Crystal & Space group & Method & Remark & Formation energy from the elements [eV per atom] \\
\hline
hafnium vanadium carbide (Hf2V2C3) & No. 139 & r²SCAN & - & -0.63 \\
titanium iron cobalt silicide (TiFeCoSi) & No. 216 & vdW-DF-cx & - & -0.73 \\
ordered Mg0.25Cd0.5Zn0.25Te & No. 160 & DFT-LDA & - & -0.48 \\
Zr-W-Fe compound ZrWFe2 & No. 123 & DFT-LDA & doubtful: it includes the strain energy of another functional's geometry & -0.02 \\
Co-Cu-Al compound CoCuAl & No. 129 & SevenNet-0 (machine-learned potential) & - & -0.28 \\
Mn3Ga & Fm-3m & r2SCAN-L & - & -0.13 \\
Ti-Ag-Zn-Al compound TiAgZnAl & No. 216 & r²SCAN & - & -0.08 \\
rubidium chloride (RbCl2) & No. 139 & r²SCAN & - & -1.54 \\
hafnium niobium molybdenum nitride (HfNbMoN3) & No. 149 & PET-OMat-S (machine-learned potential) & - & -0.97 \\
Y2B2O4SeS & No. 8 & r2SCAN+D3(BJ) & doubtful: it includes the strain energy of another functional's geometry & -2.76 \\
Ga2Al5As5P2 & No. 160 & r²SCAN & - & -0.60 \\
GeSn2Se6 & No. 12 & HSE06+D3(BJ) & doubtful: it includes the strain energy of another functional's geometry & -0.34 \\